Computed values

Q: What does r2SCAN meta-GGA give for Ba2 Ge3 Sn1 Zn4 (P4̄m2, #115)?
A: The states at the Fermi level is 0.18 per eV per atom.

Q: What does r2SCAN meta-GGA give for In2 Pd1 Rh2 Zn1 Zr3 (Amm2, #38)?
A: The states at the Fermi level is 0.65 per eV per atom.

Q: What does r2SCAN meta-GGA give for Ge7 Pt12 Sr2 (P6̄, #174)?
A: The states at the Fermi level is 0.37 per eV per atom.

Task: estimate the r2SCAN meta-GGA result for As1 Ni1 Zr2 (P2₁/m, #11).
Answer: states at the Fermi level 0.62 per eV per atom

Task: estimate the r2SCAN meta-GGA result for NbVMn (Amm2).
Answer: states at the Fermi level 0.79 per eV per atom

Task: estimate the r2SCAN meta-GGA result for Au5 Mg4 Y1 (P4/mmm, #123).
Answer: states at the Fermi level 0.36 per eV per atom

Task: estimate the r2SCAN meta-GGA result for FeNi2Rh9 (P4/mmm).
Answer: states at the Fermi level 0.94 per eV per atom

Q: What does r2SCAN meta-GGA give for Si4 Sr3 (Immm, #71)?
A: The states at the Fermi level is 0.52 per eV per atom.

Task: estimate the r2SCAN meta-GGA result for Al1 C1 Cr2 (R3̄m, #166).
Answer: states at the Fermi level 0.33 per eV per atom

Q: What does r2SCAN meta-GGA give for Co4 Fe1 Ti5 (P4/mmm, #123)?
A: The states at the Fermi level is 0.54 per eV per atom.

Task: estimate the r2SCAN+U result for Cs1 F8 Np2 (C2/m, #12).
Answer: states at the Fermi level 0.77 per eV per atom

Task: estimate the r2SCAN meta-GGA result for Ca1 Mg5 (P6/mmm, #191).
Answer: states at the Fermi level 0.52 per eV per atom

Task: estimate the r2SCAN meta-GGA result for Ag1 As2 Pd1 Sr1 (P4/nmm, #129).
Answer: states at the Fermi level 0.28 per eV per atom

Task: estimate the r2SCAN meta-GGA result for Ag1 Ga6 In12 (R3̄, #148).
Answer: states at the Fermi level 0.39 per eV per atom

Task: estimate the r2SCAN meta-GGA result for Ta3NbFe8 (R3m).
Answer: states at the Fermi level 0.99 per eV per atom

Task: estimate the r2SCAN meta-GGA result for Ag4 Al1 Ga3 Sr2 (P4̄m2, #115).
Answer: states at the Fermi level 0.44 per eV per atom